cleavage of the SiHF-Si back bond (the Si-Si bond) by water with NH₃ as helper on an edge of a ten-atom Si cluster capped with H, representing a Si(100) face, in aqueous solution (3 added explicit waters, c(etchant) = 1 mol/L, along the associative path) was studied in ωB97M-V/SMD//B3LYP-D4 (remark: this method missed its lab check; the change with temperature is unreliable), where its Gibbs free energy barrier at 80 °C (largest rise from the reactants or any preceding minimum) equals 37.7 kJ mol⁻¹ and its log10 of the Eyring rate constant per bond (s⁻¹) at 80 °C and 1 M etchant equals 7.3.
Within ωB97X-D3(BJ), the gas-phase protolysis BCl(OCH3)2 + CH3OH → B(OCH3)3 + HCl is found to have a newly formed B–O bond distance in product 1 of 1.37 angstrom, a Mayer's bond order for the new boron-oxygen bond in the first-listed product of 1.31, a B Hirshfeld charge (first product) of 0.30 e, an interatomic distance R(H-Cl) of the newly created bond in the second product of 1.28 angstrom and a Mayer bond order of the second product's new hydrogen–chlorine bond of 0.99.
An O atom (bonded to 2 Ga and 1 Zn at 1.83 to 1.95 Å) in a-InGaZnO (In:Ga:Zn = 1:4:1) (defect-free quenched configuration #6) was studied in r2SCAN with semicore states (remark: such values missed their lab check; a learned potential made the glass), where its ¹⁷O quadrupole coupling constant (C_Q) equals 5.18 MHz.
Within r2SCAN+rVV10, the reaction Ti-O + HCl → Ti-Cl + H-O of one molecule with one Ti-O bond in SrTiO₃ in the amorphous state (typical 1.8 Å Ti–O bond, attacked Ti bonded to 4 O, leaving O to 1 Ti and 3 Sr at angles 109°, 114°, 124° to the bond, in the product) (remark: a learned potential made the glass; other bonds change too; the molecule falls apart with no barrier; the attacked bond doesn't fully break) is found to have a separation between the Ti under attack and the departing O of 2.00 angstrom, a distance between the attacked Ti and the Cl of the molecule of 2.63 angstrom, a distance between the attacking molecule's chlorine and the transferring hydrogen of 2.16 angstrom and a d(O_leaving–H_transferred) of 0.97 angstrom.
The Rh_{Ti} defect in rutile (titanium dioxide) (μ_tot(q = +2) = 3 μB, μ_tot(q = +1) = 2 μB) was studied in HISS (remark: depends on the cell's size; the host also self-traps holes; such values missed their lab check), where its vertical optical ionization energy, hole to the valence band, initial charge state +2 equals 1.56 eV.
The Mn_{Al} defect in alpha-alumina (#167) (charge 0, spin 2, about C1 symmetry, nucleus: O with 3 Al at 1.83 to 1.95 Å and 1 Mn at 1.97 Å, 1.97 Å from the atom with the most spin) was studied in DD-PBE0 on HSE06 geometries, where its isotropic hyperfine interaction with the oxygen-17 nucleus equals -10.4 MHz, its ¹⁷O dipolar hyperfine coupling T (A∥ = a_iso + 2T) equals -1.39 MHz, its ¹⁷O C_Q equals 2.23 MHz and its spin density integrated over the atom's Voronoi cell equals 0.069 electrons.
An O atom (bonded to 1 Ga and 2 Zn at 1.86 to 1.93 Å) in a-GaZnO (Ga:Zn = 5:1) (defect-free quenched configuration #4) was studied in r2SCAN with semicore states (remark: such values missed their lab check; a learned potential made the glass), where its ¹⁷O quadrupole coupling constant (C_Q) equals 5.34 MHz.
Within r2SCAN+rVV10, rutile TiO₂ codoped with 2 Al_Ti and 1 Mo_Ti per 8 f.u. (stress-free orthorhombic cell (Imm2), most stable ordering examined) (remark: not checked against measurements; another form of the cell is lower in this method; functionals give different space groups) is found to have a maximum atomic displacement of Mo relative to its ideal position of 0.17 angstrom.